DFT results

Formula & Symmetry & System & Theory & Remark & Result \\
\hline
an adlayer of Cp on Si-terminated tetragonal MoSi2(112) & - & 1.65 nm² cell & rev-vdW-DF2 & the surface itself rearranges & surface work function at 5.4 adsorbates/nm² 4.24 eV; average QTAIM (Bader) charge per adsorbate at 5.4 nm⁻² -0.62 e \\
gas-phase reaction Y(OMe)3 → Y(OMe)2 + OMe & - & - & a collision-limit estimate on PBE0-D3(BJ) & not checked against measurements & log10 k$_∞$ (s⁻¹), upper bound, 200 °C -30.3; log10 k$_∞$ (s⁻¹), upper bound, 300 °C -21.9; log10 k$_∞$ (s⁻¹), upper bound, 400 °C -16.0 \\
CoSi & No. 198 & random substitution of silicon by boron, 3.1 per 100 lattice sites, or 6% of the Si sites & LDA on PBEsol geometries & - & density of states at the Fermi level 0.45 states/(eV atom) \\
vitreous Si$_2$N$_2$O & - & reaction Si-O + HCl → Si-Cl + H-O of one molecule with one Si-O bond, at one 1.63 Å bond picked for a low transition state and for a low product, with the attacked Si bonded to 3 O and 1 N, and the leaving O to 2 Si at an angle of 120° to the bond, in the product & r2SCAN+rVV10 & a learned potential made the glass; the attacked bond doesn't fully break & Bader effective charge of the Si being attacked 3.15 e; QTAIM charge of the leaving O atom -1.57 e; net Bader charge on the reacting molecule's Cl -0.74 e; QTAIM charge of the transferred H atom 0.68 e \\
one F atom replacing one O atom in amorphous In-Ga oxide (In:Ga atomic ratio 3:1) & - & mean over sites & DD-PBE0 & a learned potential made the glass; not checked against measurements & incorporation energy of ½F$_2$ into the O vacancy (initial charge +2, final charge +1, Fermi energy at the CBM, negative if exothermic) -4.33 eV \\
(101) face of alpha-cristobalite SiO$_2$ carrying 4.9 hydroxyls per square nanometre as single silanols & - & C atom (in C10H25HfN2O; bonded to 2 H, N and C; one of 2 alike) of the adsorbed product of the step O-Hf(NEtMe)3* + tBuOH → O-Hf(NEtMe)2(OtBu)* + HNEtMe (earlier: Hf(NEtMe)4 binds at O-H and loses NEtMe as HNEtMe), coverage 0.61 per nm² & HSE06 ΔSCF on r2SCAN+rVV10 geometries & its lab check passed, but had no case like this; the product may have lower forms & C 1s core ionization energy (relative to the vacuum level of the surface with no adsorbate, calibrated using one experimental peak) 290.61 eV \\
gas-phase DEA reaction AsS$_2$ + e⁻ → AsS⁻ + S & - & - & CCSD(T)//ωB97X-D3(BJ) & not checked against measurements & minimum energy thermochemically required for the reaction at 0 K 0.93 eV \\
Cl-loss step CH$_3$Cl* → CH$_3$* + Cl* on the ScSi(010) slab (Sc/Si-terminated, bulk cell edges c < a < b) & - & - & harmonic transition-state theory on r2SCAN+rVV10//rev-vdW-DF2 & the same calculation in rev-vdW-DF2 missed its lab check on barriers; the program warned about an electronic state & decadic logarithm of the forward rate coefficient in s⁻¹ at 200 °C 11.1; decadic logarithm of the forward rate coefficient in s⁻¹ at 300 °C 11.3; decadic logarithm of the forward rate coefficient in s⁻¹ at 400 °C 11.5; log10 of the reverse reaction rate per site in s⁻¹ at unit coverages and 300 °C -13.9 \\
(Gd,Sc):HfO$_2$, tetragonal P42/nmc, 3.12% Gd plus 3.12% Sc cation-site substitution with compensating vacancies on 1.56% of O sites & - & stress-free, one quasi-random Hf30GdScO63 cell & r2SCAN+rVV10 & this method missed its lab check; the tetragonal cell is distorted, and is tetragonal only on average & relative energy with respect to the ferroelectric Pca2_1 phase 37.3 meV per formula unit \\
Si(C$_4$H$_3$O$_5$)(OH)$_3$²⁻ (aq) & - & trigonal bipyramidal, singlet, ligand bound by 1 alcohol O and 1 carboxyl O; ligand, in any protonation state: L-malate & B3LYP-D4/C-PCM with 12 explicit outer waters & - & mean bond length from Si to the ligand's alcohol O 1.685 Å; average Si–O bond distance for coordinated carboxy groups 1.905 Å; mean Si–O(hydroxo) distance 1.689 Å; number of hydrogen bonds donated to outer-sphere water molecules 3; count of accepted hydrogen bonds from outer-sphere water 9 \\
0.25 ML O(fcc)/Ir(111)-(2×2) & - & Al atom (in CH3Al; bonded to C, and to O and 2 Ir of the surface) of reacted AlHMe2 (split into CH3Al (on Ir and O), H (on Ir) and CH3 (on O)), coverage 0.98 per nm² & r2SCAN ΔSCF on r2SCAN+rVV10 geometries & its lab check passed, but had no case like this; its calibration, in a metal, may not carry over; other products may be lower & binding energy E$_b$ of the aluminum 2p3/2 level with respect to the Fermi energy after calibration to one experimental line 72.60 eV \\
β-Si3N4(0001) with 6.0 NH2 and 6.0 NH per nm² & - & surface N atom (bonded to H and Si, and to Hf of the adsorbate; accepting an H bond from N; 0.1 Å above the adsorbate-free surface's top heavy atom) beside the adsorbed product of the step N-Hf(NMe2)3* + NH3 → N-Hf(NH2)(NMe2)2* + HNMe2 (earlier: Hf(NMe2)4 binds at N-H and loses NMe2 as HNMe2), coverage 0.67 per nm² & r2SCAN+rVV10 & the product may have lower forms & bond distance R(N–H) 1.01 Å; bond distance R(N–Si) 1.70 Å; N–Hf(ads) bond length 2.12 Å; H-bond distance as acceptor, measured to the H on the donor N 2.26 Å \\